Calculated properties

We ran r²SCAN on GaSr₂SbO₆ (space group P2₁/c, #14) and found that its m_e* is 0.32 m_e.